Relaxed structures from a DFT study of Si3N4 (P31c); α-Si3N4-type structure, in shear on (11-20) along [0001]

They can include metastable forms, forms that only their symmetry keeps from distorting, and reference structures, such as a clean host or a free molecule. Many lattices were held, and may come from another functional.

The crystal (Si3N4), relaxed in r2SCAN with its shear strain held at 1.4% and its other strains free:
{"group": "Cc", "cell": {"a": 7.746, "b": 13.432, "c": 5.617, "beta": 90.8}, "sites": [["N", "4a", 0.0003, 0, 0.4507], ["N", "4a", 0.1554, 0.1591, 0.6967], ["N", "4a", 0.1609, 0.1576, 0.1967], ["N", "4a", 0.1836, 0.4984, 0.696], ["N", "4a", 0.2826, 0.3278, 0.931], ["N", "4a", 0.3501, 0.3048, 0.431], ["N", "4a", 0.3675, 0.023, 0.4294], ["N", "4a", 0.4994, 0.1667, 0.1021], ["Si", "4a", 0.0403, 0.1266, 0.9491], ["Si", "4a", 0.17, 0.0837, 0.4499], ["Si", "4a", 0.203, 0.2847, 0.6572], ["Si", "4a", 0.2899, 0.4569, 0.951], ["Si", "4a", 0.3257, 0.2436, 0.1583], ["Si", "4a", 0.4713, 0.0412, 0.1578]]}

The crystal (Si3N4), relaxed in r2SCAN with its shear strain held at 3.5% and its other strains free:
{"group": "Cc", "cell": {"a": 7.742, "b": 13.45, "c": 5.614, "beta": 92.01}, "sites": [["N", "4a", 0.0007, 0, 0.4508], ["N", "4a", 0.1551, 0.1591, 0.697], ["N", "4a", 0.161, 0.158, 0.1971], ["N", "4a", 0.1838, 0.4985, 0.6953], ["N", "4a", 0.2832, 0.3281, 0.9319], ["N", "4a", 0.3496, 0.3048, 0.4319], ["N", "4a", 0.3676, 0.0233, 0.4276], ["N", "4a", 0.4985, 0.1668, 0.1022], ["Si", "4a", 0.0402, 0.1265, 0.9477], ["Si", "4a", 0.1703, 0.0839, 0.4498], ["Si", "4a", 0.2032, 0.2847, 0.6564], ["Si", "4a", 0.2902, 0.457, 0.9526], ["Si", "4a", 0.3255, 0.2435, 0.1592], ["Si", "4a", 0.471, 0.0414, 0.1575]]}

The crystal (Si3N4), relaxed in r2SCAN with its shear strain held at 7% and its other strains free:
{"group": "Cc", "cell": {"a": 7.747, "b": 13.483, "c": 5.602, "beta": 94.02}, "sites": [["N", "4a", 0.0017, 0, 0.4511], ["N", "4a", 0.1547, 0.1593, 0.6978], ["N", "4a", 0.1613, 0.1588, 0.1982], ["N", "4a", 0.184, 0.4984, 0.6938], ["N", "4a", 0.2844, 0.3286, 0.9334], ["N", "4a", 0.3486, 0.3051, 0.4331], ["N", "4a", 0.3673, 0.0237, 0.4243], ["N", "4a", 0.4969, 0.1669, 0.1021], ["Si", "4a", 0.0398, 0.1263, 0.9457], ["Si", "4a", 0.171, 0.0842, 0.4501], ["Si", "4a", 0.2034, 0.2848, 0.655], ["Si", "4a", 0.291, 0.4571, 0.9551], ["Si", "4a", 0.3251, 0.2433, 0.1605], ["Si", "4a", 0.4707, 0.0419, 0.1567]]}

The crystal (Si3N4), relaxed in r2SCAN with its shear strain held at 10.5% and its other strains free:
{"group": "Cc", "cell": {"a": 7.764, "b": 13.523, "c": 5.583, "beta": 96.02}, "sites": [["N", "4a", 0.0029, 0, 0.4516], ["N", "4a", 0.1547, 0.1595, 0.6987], ["N", "4a", 0.1617, 0.1597, 0.1995], ["N", "4a", 0.1841, 0.4982, 0.6921], ["N", "4a", 0.2857, 0.3293, 0.9349], ["N", "4a", 0.3476, 0.3057, 0.4343], ["N", "4a", 0.3667, 0.0238, 0.4207], ["N", "4a", 0.495, 0.1672, 0.102], ["Si", "4a", 0.0394, 0.1262, 0.9439], ["Si", "4a", 0.1718, 0.0844, 0.4506], ["Si", "4a", 0.2033, 0.2849, 0.6535], ["Si", "4a", 0.2921, 0.4573, 0.9577], ["Si", "4a", 0.3247, 0.243, 0.1618], ["Si", "4a", 0.4704, 0.0425, 0.1556]]}

The crystal (Si3N4), relaxed in r2SCAN with its shear strain held at 14% and its other strains free:
{"group": "Cc", "cell": {"a": 7.796, "b": 13.56, "c": 5.558, "beta": 98.0}, "sites": [["N", "4a", 0.0039, 0, 0.9513], ["N", "4a", 0.1546, 0.1597, 0.6999], ["N", "4a", 0.1623, 0.1607, 0.2013], ["N", "4a", 0.1841, 0.4978, 0.6895], ["N", "4a", 0.2872, 0.3299, 0.9369], ["N", "4a", 0.3466, 0.3063, 0.4359], ["N", "4a", 0.3657, 0.0239, 0.4166], ["N", "4a", 0.4933, 0.1675, 0.1023], ["Si", "4a", 0.0388, 0.1261, 0.9423], ["Si", "4a", 0.1728, 0.0845, 0.4515], ["Si", "4a", 0.2029, 0.2851, 0.6521], ["Si", "4a", 0.2934, 0.4575, 0.9598], ["Si", "4a", 0.3243, 0.2428, 0.1634], ["Si", "4a", 0.4701, 0.0432, 0.1543]]}

The crystal (Si3N4), relaxed in r2SCAN with its shear strain held at 17.5% and its other strains free:
{"group": "Cc", "cell": {"a": 7.843, "b": 13.598, "c": 5.527, "beta": 99.96}, "sites": [["N", "4a", 0.005, 0.0001, 0.9502], ["N", "4a", 0.1547, 0.16, 0.7012], ["N", "4a", 0.1632, 0.1617, 0.2034], ["N", "4a", 0.1838, 0.4973, 0.6863], ["N", "4a", 0.2888, 0.3307, 0.939], ["N", "4a", 0.3457, 0.307, 0.4378], ["N", "4a", 0.3643, 0.0238, 0.4123], ["N", "4a", 0.4916, 0.1679, 0.1031], ["Si", "4a", 0.0382, 0.1261, 0.9409], ["Si", "4a", 0.1738, 0.0844, 0.4528], ["Si", "4a", 0.2023, 0.2852, 0.6505], ["Si", "4a", 0.2949, 0.4579, 0.9617], ["Si", "4a", 0.324, 0.2425, 0.165], ["Si", "4a", 0.4698, 0.0438, 0.1528]]}

The crystal (Si3N4), relaxed in r2SCAN with its shear strain held at 21% and its other strains free:
{"group": "Cc", "cell": {"a": 7.904, "b": 13.635, "c": 5.49, "beta": 101.88}, "sites": [["N", "4a", 0.0099, 0.3317, 0.3956], ["N", "4a", 0.1376, 0.4765, 0.0923], ["N", "4a", 0.155, 0.1922, 0.0598], ["N", "4a", 0.2093, 0.1685, 0.5583], ["N", "4a", 0.3168, 0.0033, 0.8174], ["N", "4a", 0.3357, 0.3373, 0.2945], ["N", "4a", 0.3451, 0.3397, 0.7976], ["N", "4a", 0.4944, 0.4997, 0.5523], ["Si", "4a", 0.0304, 0.4554, 0.3487], ["Si", "4a", 0.1761, 0.2578, 0.333], ["Si", "4a", 0.2036, 0.0417, 0.5363], ["Si", "4a", 0.2984, 0.2146, 0.8509], ["Si", "4a", 0.3251, 0.4158, 0.0458], ["Si", "4a", 0.4626, 0.3739, 0.5606]]}

The crystal (Si3N4), relaxed in r2SCAN with its shear strain held at 24.5% and its other strains free:
{"group": "Cc", "cell": {"a": 7.98, "b": 13.664, "c": 5.448, "beta": 103.76}, "sites": [["N", "4a", 0.0109, 0.3313, 0.3934], ["N", "4a", 0.1399, 0.477, 0.0971], ["N", "4a", 0.1553, 0.1915, 0.0567], ["N", "4a", 0.2072, 0.1677, 0.555], ["N", "4a", 0.3179, 0.0041, 0.8211], ["N", "4a", 0.3344, 0.3364, 0.2923], ["N", "4a", 0.3448, 0.3394, 0.7967], ["N", "4a", 0.4944, 0.4994, 0.5571], ["Si", "4a", 0.0307, 0.4548, 0.35], ["Si", "4a", 0.176, 0.2583, 0.3308], ["Si", "4a", 0.2022, 0.0411, 0.5338], ["Si", "4a", 0.2989, 0.2143, 0.8522], ["Si", "4a", 0.3239, 0.4161, 0.0441], ["Si", "4a", 0.4634, 0.3738, 0.5626]]}

The crystal (Si3N4), relaxed in r2SCAN with its shear strain held at 31.5% and its other strains free, with forces of up to 0.14 eV/Å left:
{"group": "Cc", "cell": {"a": 8.232, "b": 13.471, "c": 5.363, "beta": 107.25}, "sites": [["N", "4a", 0.0038, 0.3339, 0.3749], ["N", "4a", 0.0156, 0.0031, 0.155], ["N", "4a", 0.1437, 0.4779, 0.0838], ["N", "4a", 0.1492, 0.196, 0.0455], ["N", "4a", 0.197, 0.1634, 0.5362], ["N", "4a", 0.3282, 0.342, 0.3247], ["N", "4a", 0.33, 0.0105, 0.2563], ["N", "4a", 0.3434, 0.3386, 0.8241], ["Si", "4a", 0.0306, 0.4582, 0.3171], ["Si", "4a", 0.1705, 0.263, 0.3279], ["Si", "4a", 0.1999, 0.0332, 0.4677], ["Si", "4a", 0.293, 0.2108, 0.8516], ["Si", "4a", 0.3284, 0.4175, 0.0727], ["Si", "4a", 0.4666, 0.37, 0.6056]]}

The crystal (Si3N4), relaxed in r2SCAN with its shear strain held at 28% and its other strains free:
{"group": "Cc", "cell": {"a": 8.074, "b": 13.673, "c": 5.401, "beta": 105.59}, "sites": [["N", "4a", 0.0112, 0.3308, 0.3893], ["N", "4a", 0.1425, 0.4778, 0.102], ["N", "4a", 0.1551, 0.191, 0.0521], ["N", "4a", 0.2046, 0.1666, 0.5501], ["N", "4a", 0.3201, 0.0041, 0.8223], ["N", "4a", 0.3326, 0.3358, 0.2916], ["N", "4a", 0.3443, 0.3392, 0.797], ["N", "4a", 0.4961, 0.4989, 0.5696], ["Si", "4a", 0.0309, 0.4542, 0.3497], ["Si", "4a", 0.1756, 0.2588, 0.328], ["Si", "4a", 0.2004, 0.0398, 0.5283], ["Si", "4a", 0.2991, 0.2139, 0.8527], ["Si", "4a", 0.3228, 0.4167, 0.0438], ["Si", "4a", 0.4646, 0.3732, 0.5665]]}

The crystal (Si3N4), relaxed in r2SCAN with its shear strain held at 30.63% and its other strains free:
{"group": "Cc", "cell": {"a": 8.2, "b": 13.503, "c": 5.361, "beta": 106.83}, "sites": [["N", "4a", 0.005, 0.3332, 0.3778], ["N", "4a", 0.0143, 0.003, 0.1444], ["N", "4a", 0.144, 0.4783, 0.0877], ["N", "4a", 0.15, 0.1949, 0.0468], ["N", "4a", 0.198, 0.1638, 0.5389], ["N", "4a", 0.3288, 0.3409, 0.3187], ["N", "4a", 0.329, 0.0079, 0.2663], ["N", "4a", 0.3439, 0.3386, 0.8193], ["Si", "4a", 0.0303, 0.4574, 0.3223], ["Si", "4a", 0.1713, 0.2622, 0.3284], ["Si", "4a", 0.1986, 0.0338, 0.4756], ["Si", "4a", 0.2936, 0.211, 0.8512], ["Si", "4a", 0.3269, 0.4174, 0.0673], ["Si", "4a", 0.4662, 0.3705, 0.5982]]}

The crystal (Si3N4), relaxed in r2SCAN with its shear strain held at 29.75% and its other strains free:
{"group": "Cc", "cell": {"a": 8.129, "b": 13.658, "c": 5.375, "beta": 106.48}, "sites": [["N", "4a", 0.0106, 0.3308, 0.3858], ["N", "4a", 0.1441, 0.4785, 0.1039], ["N", "4a", 0.1546, 0.1912, 0.049], ["N", "4a", 0.2025, 0.1658, 0.5462], ["N", "4a", 0.3221, 0.0031, 0.8168], ["N", "4a", 0.3315, 0.3361, 0.294], ["N", "4a", 0.3439, 0.3391, 0.7995], ["N", "4a", 0.4992, 0.4984, 0.5849], ["Si", "4a", 0.031, 0.4542, 0.3472], ["Si", "4a", 0.175, 0.2595, 0.3263], ["Si", "4a", 0.1992, 0.0385, 0.5195], ["Si", "4a", 0.2985, 0.2134, 0.8521], ["Si", "4a", 0.3225, 0.4172, 0.046], ["Si", "4a", 0.4653, 0.3726, 0.5717]]}

The crystal (Si3N4), relaxed in PBEsol with its shear strain held at 1.4% and its other strains free:
{"group": "Cc", "cell": {"a": 7.77, "b": 13.478, "c": 5.635, "beta": 90.8}, "sites": [["N", "4a", 0.0003, 0, 0.9511], ["N", "4a", 0.1554, 0.1595, 0.6968], ["N", "4a", 0.1615, 0.1578, 0.1969], ["N", "4a", 0.183, 0.4982, 0.6962], ["N", "4a", 0.2831, 0.3281, 0.9309], ["N", "4a", 0.3502, 0.3052, 0.4309], ["N", "4a", 0.367, 0.0229, 0.4293], ["N", "4a", 0.4994, 0.1667, 0.101], ["Si", "4a", 0.0407, 0.1266, 0.9493], ["Si", "4a", 0.1699, 0.0839, 0.4502], ["Si", "4a", 0.2031, 0.2853, 0.6571], ["Si", "4a", 0.2897, 0.4571, 0.9514], ["Si", "4a", 0.3265, 0.244, 0.1582], ["Si", "4a", 0.4703, 0.0414, 0.1576]]}

The crystal (Si3N4), relaxed in PBEsol with its shear strain held at 3.5% and its other strains free:
{"group": "Cc", "cell": {"a": 7.766, "b": 13.496, "c": 5.632, "beta": 92.01}, "sites": [["N", "4a", 0.0008, 0, 0.9513], ["N", "4a", 0.155, 0.1596, 0.6971], ["N", "4a", 0.1617, 0.1582, 0.1974], ["N", "4a", 0.1832, 0.4982, 0.6957], ["N", "4a", 0.2838, 0.3283, 0.9317], ["N", "4a", 0.3496, 0.3052, 0.4317], ["N", "4a", 0.367, 0.0231, 0.4274], ["N", "4a", 0.4985, 0.1668, 0.101], ["Si", "4a", 0.0406, 0.1265, 0.9478], ["Si", "4a", 0.1702, 0.0841, 0.4502], ["Si", "4a", 0.2034, 0.2853, 0.6562], ["Si", "4a", 0.29, 0.4571, 0.9531], ["Si", "4a", 0.3263, 0.2438, 0.159], ["Si", "4a", 0.4701, 0.0417, 0.1574]]}

The crystal (Si3N4), relaxed in PBEsol with its shear strain held at 7% and its other strains free:
{"group": "Cc", "cell": {"a": 7.769, "b": 13.53, "c": 5.62, "beta": 94.02}, "sites": [["N", "4a", 0.0017, 0, 0.4516], ["N", "4a", 0.1547, 0.1597, 0.6979], ["N", "4a", 0.1619, 0.1589, 0.1985], ["N", "4a", 0.1834, 0.4982, 0.6943], ["N", "4a", 0.2849, 0.3288, 0.9331], ["N", "4a", 0.3486, 0.3055, 0.4328], ["N", "4a", 0.3667, 0.0235, 0.4241], ["N", "4a", 0.4969, 0.1669, 0.1009], ["Si", "4a", 0.0402, 0.1263, 0.9456], ["Si", "4a", 0.1708, 0.0843, 0.4504], ["Si", "4a", 0.2036, 0.2853, 0.6546], ["Si", "4a", 0.2908, 0.4572, 0.9559], ["Si", "4a", 0.3259, 0.2436, 0.1602], ["Si", "4a", 0.4698, 0.0422, 0.1569]]}

The crystal (Si3N4), relaxed in PBEsol with its shear strain held at 10.5% and its other strains free:
{"group": "Cc", "cell": {"a": 7.788, "b": 13.566, "c": 5.6, "beta": 96.02}, "sites": [["N", "4a", 0.0028, 0.0001, 0.4519], ["N", "4a", 0.1546, 0.1599, 0.6991], ["N", "4a", 0.1622, 0.1599, 0.2], ["N", "4a", 0.1835, 0.498, 0.6924], ["N", "4a", 0.2862, 0.3295, 0.9347], ["N", "4a", 0.3477, 0.306, 0.434], ["N", "4a", 0.366, 0.0236, 0.4203], ["N", "4a", 0.4951, 0.1672, 0.101], ["Si", "4a", 0.0397, 0.1261, 0.9438], ["Si", "4a", 0.1716, 0.0845, 0.451], ["Si", "4a", 0.2036, 0.2854, 0.6529], ["Si", "4a", 0.2919, 0.4574, 0.9586], ["Si", "4a", 0.3255, 0.2433, 0.1615], ["Si", "4a", 0.4695, 0.0428, 0.1559]]}

The crystal (Si3N4), relaxed in PBEsol with its shear strain held at 14% and its other strains free:
{"group": "Cc", "cell": {"a": 7.817, "b": 13.608, "c": 5.574, "beta": 98.0}, "sites": [["N", "4a", 0.004, 0, 0.4519], ["N", "4a", 0.1549, 0.1602, 0.7003], ["N", "4a", 0.1626, 0.161, 0.202], ["N", "4a", 0.1834, 0.4976, 0.69], ["N", "4a", 0.2877, 0.3302, 0.9366], ["N", "4a", 0.3466, 0.3068, 0.4356], ["N", "4a", 0.3651, 0.0236, 0.4158], ["N", "4a", 0.4931, 0.1676, 0.1011], ["Si", "4a", 0.0393, 0.126, 0.9419], ["Si", "4a", 0.1727, 0.0845, 0.4521], ["Si", "4a", 0.2031, 0.2856, 0.6514], ["Si", "4a", 0.2933, 0.4577, 0.9611], ["Si", "4a", 0.3249, 0.2431, 0.163], ["Si", "4a", 0.4692, 0.0435, 0.1542]]}

The crystal (Si3N4), relaxed in PBEsol with its shear strain held at 17.5% and its other strains free:
{"group": "Cc", "cell": {"a": 7.86, "b": 13.652, "c": 5.54, "beta": 99.97}, "sites": [["N", "4a", 0.0052, 0.0001, 0.9512], ["N", "4a", 0.1552, 0.1605, 0.7019], ["N", "4a", 0.1633, 0.1621, 0.2043], ["N", "4a", 0.1832, 0.4971, 0.6871], ["N", "4a", 0.2893, 0.331, 0.9387], ["N", "4a", 0.3454, 0.3077, 0.4372], ["N", "4a", 0.3635, 0.0233, 0.4111], ["N", "4a", 0.4913, 0.168, 0.1016], ["Si", "4a", 0.0386, 0.126, 0.9405], ["Si", "4a", 0.1739, 0.0845, 0.4534], ["Si", "4a", 0.2025, 0.2858, 0.6496], ["Si", "4a", 0.295, 0.458, 0.9635], ["Si", "4a", 0.3245, 0.2428, 0.1644], ["Si", "4a", 0.469, 0.0442, 0.1527]]}

The crystal (Si3N4), relaxed in PBEsol with its shear strain held at 21% and its other strains free:
{"group": "Cc", "cell": {"a": 7.921, "b": 13.687, "c": 5.5, "beta": 101.9}, "sites": [["N", "4a", 0.0102, 0.3315, 0.3968], ["N", "4a", 0.1385, 0.4771, 0.0939], ["N", "4a", 0.1553, 0.1916, 0.0604], ["N", "4a", 0.2087, 0.1682, 0.5588], ["N", "4a", 0.3174, 0.0036, 0.8164], ["N", "4a", 0.3356, 0.3368, 0.2932], ["N", "4a", 0.3445, 0.3393, 0.7966], ["N", "4a", 0.4942, 0.4997, 0.5521], ["Si", "4a", 0.0311, 0.455, 0.3488], ["Si", "4a", 0.1758, 0.2575, 0.3338], ["Si", "4a", 0.2034, 0.0415, 0.534], ["Si", "4a", 0.2981, 0.2141, 0.8521], ["Si", "4a", 0.3248, 0.4159, 0.0449], ["Si", "4a", 0.4624, 0.3739, 0.5611]]}

The crystal (Si3N4), relaxed in PBEsol with its shear strain held at 24.5% and its other strains free:
{"group": "Cc", "cell": {"a": 7.996, "b": 13.712, "c": 5.457, "beta": 103.78}, "sites": [["N", "4a", 0.011, 0.331, 0.3942], ["N", "4a", 0.1409, 0.4777, 0.0996], ["N", "4a", 0.1557, 0.191, 0.0571], ["N", "4a", 0.2064, 0.1673, 0.5552], ["N", "4a", 0.3186, 0.0042, 0.8199], ["N", "4a", 0.3345, 0.3359, 0.2906], ["N", "4a", 0.3441, 0.3391, 0.7952], ["N", "4a", 0.4945, 0.4993, 0.5587], ["Si", "4a", 0.0313, 0.4543, 0.3501], ["Si", "4a", 0.1759, 0.2581, 0.3318], ["Si", "4a", 0.2018, 0.0408, 0.5309], ["Si", "4a", 0.2986, 0.214, 0.8534], ["Si", "4a", 0.3235, 0.4164, 0.0429], ["Si", "4a", 0.4634, 0.3735, 0.5632]]}

The crystal (Si3N4), relaxed in PBEsol with its shear strain held at 31.5% and its other strains free:
{"group": "Cc", "cell": {"a": 8.227, "b": 13.543, "c": 5.367, "beta": 107.32}, "sites": [["N", "4a", 0.0042, 0.3325, 0.3747], ["N", "4a", 0.0149, 0.0025, 0.1448], ["N", "4a", 0.1464, 0.4801, 0.0931], ["N", "4a", 0.1514, 0.1943, 0.0456], ["N", "4a", 0.1949, 0.1627, 0.5358], ["N", "4a", 0.3295, 0.3407, 0.318], ["N", "4a", 0.3299, 0.0083, 0.2697], ["N", "4a", 0.3411, 0.3384, 0.8169], ["Si", "4a", 0.0312, 0.4569, 0.3232], ["Si", "4a", 0.1719, 0.2621, 0.3281], ["Si", "4a", 0.1974, 0.0321, 0.4757], ["Si", "4a", 0.2927, 0.2107, 0.8503], ["Si", "4a", 0.3266, 0.4178, 0.0654], ["Si", "4a", 0.4677, 0.3699, 0.6018]]}

The crystal (Si3N4), relaxed in PBEsol with its shear strain held at 29.75% and its other strains free:
{"group": "Cc", "cell": {"a": 8.171, "b": 13.592, "c": 5.381, "beta": 106.45}, "sites": [["N", "4a", 0.0069, 0.3319, 0.3819], ["N", "4a", 0.0099, 0.0024, 0.1243], ["N", "4a", 0.1452, 0.4795, 0.0968], ["N", "4a", 0.153, 0.1927, 0.0491], ["N", "4a", 0.1984, 0.1638, 0.5422], ["N", "4a", 0.3268, 0.0038, 0.286], ["N", "4a", 0.3305, 0.3385, 0.3065], ["N", "4a", 0.3425, 0.3387, 0.8082], ["Si", "4a", 0.031, 0.4559, 0.3325], ["Si", "4a", 0.173, 0.2607, 0.3297], ["Si", "4a", 0.1969, 0.0344, 0.4906], ["Si", "4a", 0.2949, 0.2113, 0.8513], ["Si", "4a", 0.325, 0.4176, 0.0568], ["Si", "4a", 0.4661, 0.3708, 0.587]]}

The crystal (Si3N4), relaxed in PBEsol with its shear strain held at 28.88% and its other strains free:
{"group": "Cc", "cell": {"a": 8.112, "b": 13.708, "c": 5.392, "beta": 106.07}, "sites": [["N", "4a", 0.0104, 0.3304, 0.3877], ["N", "4a", 0.1453, 0.4798, 0.1084], ["N", "4a", 0.1551, 0.1906, 0.0506], ["N", "4a", 0.2023, 0.1656, 0.5474], ["N", "4a", 0.3222, 0.0033, 0.8167], ["N", "4a", 0.3322, 0.3357, 0.2906], ["N", "4a", 0.3428, 0.3388, 0.7961], ["N", "4a", 0.4989, 0.4984, 0.5828], ["Si", "4a", 0.0315, 0.4538, 0.3494], ["Si", "4a", 0.1753, 0.2592, 0.3281], ["Si", "4a", 0.1991, 0.0385, 0.5188], ["Si", "4a", 0.2981, 0.2132, 0.8532], ["Si", "4a", 0.3219, 0.4176, 0.0429], ["Si", "4a", 0.465, 0.3725, 0.5701]]}

The crystal (Si3N4), relaxed in PBEsol with its shear strain held at 28% and its other strains free:
{"group": "Cc", "cell": {"a": 8.089, "b": 13.714, "c": 5.406, "beta": 105.61}, "sites": [["N", "4a", 0.0108, 0.3305, 0.3897], ["N", "4a", 0.144, 0.479, 0.106], ["N", "4a", 0.1554, 0.1906, 0.0523], ["N", "4a", 0.2035, 0.1661, 0.5495], ["N", "4a", 0.3212, 0.0036, 0.8184], ["N", "4a", 0.3326, 0.3357, 0.2902], ["N", "4a", 0.3433, 0.3389, 0.7956], ["N", "4a", 0.4974, 0.4987, 0.576], ["Si", "4a", 0.0314, 0.4539, 0.3497], ["Si", "4a", 0.1754, 0.2589, 0.329], ["Si", "4a", 0.1996, 0.0392, 0.5226], ["Si", "4a", 0.2984, 0.2135, 0.8535], ["Si", "4a", 0.3222, 0.4172, 0.0426], ["Si", "4a", 0.4647, 0.3728, 0.568]]}

The crystal (Si3N4), relaxed in RPBE with its shear strain held at 1.4% and its other strains free:
{"group": "Cc", "cell": {"a": 7.84, "b": 13.598, "c": 5.685, "beta": 90.8}, "sites": [["N", "4a", 0.0003, 0, 0.9501], ["N", "4a", 0.1547, 0.1594, 0.6957], ["N", "4a", 0.1616, 0.1574, 0.1958], ["N", "4a", 0.1836, 0.4979, 0.6952], ["N", "4a", 0.2824, 0.3278, 0.9318], ["N", "4a", 0.3501, 0.3048, 0.4318], ["N", "4a", 0.3676, 0.0231, 0.4302], ["N", "4a", 0.4994, 0.1667, 0.1026], ["Si", "4a", 0.0404, 0.1267, 0.9485], ["Si", "4a", 0.1701, 0.0837, 0.4494], ["Si", "4a", 0.2027, 0.2851, 0.658], ["Si", "4a", 0.2898, 0.4569, 0.9505], ["Si", "4a", 0.3263, 0.2437, 0.159], ["Si", "4a", 0.4709, 0.0414, 0.1584]]}

The crystal (Si3N4), relaxed in RPBE with its shear strain held at 3.5% and its other strains free:
{"group": "Cc", "cell": {"a": 7.837, "b": 13.614, "c": 5.682, "beta": 92.01}, "sites": [["N", "4a", 0.0007, 0, 0.9502], ["N", "4a", 0.1544, 0.1594, 0.6961], ["N", "4a", 0.1618, 0.1577, 0.1963], ["N", "4a", 0.1838, 0.498, 0.6945], ["N", "4a", 0.2831, 0.3281, 0.9326], ["N", "4a", 0.3496, 0.3048, 0.4325], ["N", "4a", 0.3677, 0.0233, 0.4285], ["N", "4a", 0.4985, 0.1667, 0.1025], ["Si", "4a", 0.0402, 0.1266, 0.9472], ["Si", "4a", 0.1704, 0.0839, 0.4494], ["Si", "4a", 0.203, 0.2851, 0.6572], ["Si", "4a", 0.2901, 0.4569, 0.9521], ["Si", "4a", 0.3261, 0.2436, 0.1599], ["Si", "4a", 0.4707, 0.0417, 0.1582]]}

The crystal (Si3N4), relaxed in RPBE with its shear strain held at 7% and its other strains free:
{"group": "Cc", "cell": {"a": 7.843, "b": 13.646, "c": 5.671, "beta": 94.01}, "sites": [["N", "4a", 0.0016, 0, 0.4505], ["N", "4a", 0.1541, 0.1595, 0.6968], ["N", "4a", 0.1621, 0.1584, 0.1972], ["N", "4a", 0.184, 0.4979, 0.6932], ["N", "4a", 0.2842, 0.3286, 0.934], ["N", "4a", 0.3487, 0.305, 0.4336], ["N", "4a", 0.3675, 0.0237, 0.4254], ["N", "4a", 0.4969, 0.1669, 0.1025], ["Si", "4a", 0.0398, 0.1264, 0.9451], ["Si", "4a", 0.171, 0.0841, 0.4495], ["Si", "4a", 0.2032, 0.2851, 0.6557], ["Si", "4a", 0.2909, 0.4571, 0.9547], ["Si", "4a", 0.3257, 0.2433, 0.1612], ["Si", "4a", 0.4704, 0.0422, 0.1576]]}

The crystal (Si3N4), relaxed in RPBE with its shear strain held at 10.5% and its other strains free:
{"group": "Cc", "cell": {"a": 7.862, "b": 13.683, "c": 5.652, "beta": 96.01}, "sites": [["N", "4a", 0.0027, 0, 0.4506], ["N", "4a", 0.1541, 0.1597, 0.6977], ["N", "4a", 0.1625, 0.1593, 0.1986], ["N", "4a", 0.1841, 0.4977, 0.6914], ["N", "4a", 0.2855, 0.3292, 0.9356], ["N", "4a", 0.3477, 0.3055, 0.4349], ["N", "4a", 0.3669, 0.0239, 0.4219], ["N", "4a", 0.4951, 0.1671, 0.1026], ["Si", "4a", 0.0393, 0.1263, 0.9432], ["Si", "4a", 0.1718, 0.0843, 0.45], ["Si", "4a", 0.203, 0.2852, 0.6543], ["Si", "4a", 0.292, 0.4572, 0.9572], ["Si", "4a", 0.3253, 0.243, 0.1625], ["Si", "4a", 0.4701, 0.0427, 0.1566]]}

The crystal (Si3N4), relaxed in RPBE with its shear strain held at 14% and its other strains free:
{"group": "Cc", "cell": {"a": 7.895, "b": 13.724, "c": 5.625, "beta": 98.0}, "sites": [["N", "4a", 0.0038, 0, 0.4508], ["N", "4a", 0.1542, 0.16, 0.6988], ["N", "4a", 0.163, 0.1603, 0.2003], ["N", "4a", 0.1841, 0.4973, 0.6893], ["N", "4a", 0.2869, 0.3299, 0.9373], ["N", "4a", 0.3466, 0.3062, 0.4362], ["N", "4a", 0.3659, 0.0239, 0.4179], ["N", "4a", 0.4932, 0.1675, 0.1027], ["Si", "4a", 0.0388, 0.1261, 0.9415], ["Si", "4a", 0.1728, 0.0844, 0.4509], ["Si", "4a", 0.2026, 0.2854, 0.6526], ["Si", "4a", 0.2934, 0.4574, 0.9597], ["Si", "4a", 0.3248, 0.2427, 0.1639], ["Si", "4a", 0.47, 0.0434, 0.1551]]}

The crystal (Si3N4), relaxed in RPBE with its shear strain held at 17.5% and its other strains free:
{"group": "Cc", "cell": {"a": 7.943, "b": 13.762, "c": 5.594, "beta": 99.95}, "sites": [["N", "4a", 0.0047, 0.0001, 0.9494], ["N", "4a", 0.1544, 0.1602, 0.6999], ["N", "4a", 0.1638, 0.1613, 0.2021], ["N", "4a", 0.1838, 0.4968, 0.6863], ["N", "4a", 0.2884, 0.3306, 0.9396], ["N", "4a", 0.3457, 0.3068, 0.438], ["N", "4a", 0.3645, 0.0238, 0.4138], ["N", "4a", 0.4916, 0.1678, 0.1035], ["Si", "4a", 0.038, 0.1261, 0.9399], ["Si", "4a", 0.1738, 0.0843, 0.452], ["Si", "4a", 0.202, 0.2855, 0.6512], ["Si", "4a", 0.2948, 0.4578, 0.9619], ["Si", "4a", 0.3245, 0.2424, 0.1655], ["Si", "4a", 0.4697, 0.044, 0.1538]]}

The crystal (Si3N4), relaxed in RPBE with its shear strain held at 21% and its other strains free:
{"group": "Cc", "cell": {"a": 8.006, "b": 13.796, "c": 5.557, "beta": 101.87}, "sites": [["N", "4a", 0.0098, 0.3317, 0.3952], ["N", "4a", 0.1372, 0.4764, 0.0906], ["N", "4a", 0.155, 0.1925, 0.0596], ["N", "4a", 0.2098, 0.1686, 0.5577], ["N", "4a", 0.3168, 0.0039, 0.817], ["N", "4a", 0.3352, 0.3377, 0.2958], ["N", "4a", 0.3453, 0.3395, 0.799], ["N", "4a", 0.4947, 0.4998, 0.5534], ["Si", "4a", 0.0305, 0.4553, 0.3476], ["Si", "4a", 0.1756, 0.2579, 0.3327], ["Si", "4a", 0.2036, 0.0418, 0.5358], ["Si", "4a", 0.2986, 0.2143, 0.8502], ["Si", "4a", 0.325, 0.4159, 0.0466], ["Si", "4a", 0.4629, 0.3738, 0.5619]]}

The crystal (Si3N4), relaxed in RPBE with its shear strain held at 24.5% and its other strains free:
{"group": "Cc", "cell": {"a": 8.085, "b": 13.823, "c": 5.514, "beta": 103.75}, "sites": [["N", "4a", 0.0109, 0.3313, 0.3931], ["N", "4a", 0.1393, 0.4768, 0.0954], ["N", "4a", 0.1554, 0.1918, 0.0566], ["N", "4a", 0.2077, 0.1678, 0.5544], ["N", "4a", 0.3179, 0.0045, 0.8204], ["N", "4a", 0.334, 0.3368, 0.2936], ["N", "4a", 0.3448, 0.3392, 0.7981], ["N", "4a", 0.4946, 0.4995, 0.5583], ["Si", "4a", 0.0307, 0.4546, 0.3491], ["Si", "4a", 0.1757, 0.2584, 0.3305], ["Si", "4a", 0.2021, 0.0411, 0.533], ["Si", "4a", 0.2993, 0.2139, 0.8515], ["Si", "4a", 0.3238, 0.4163, 0.045], ["Si", "4a", 0.4638, 0.3736, 0.564]]}
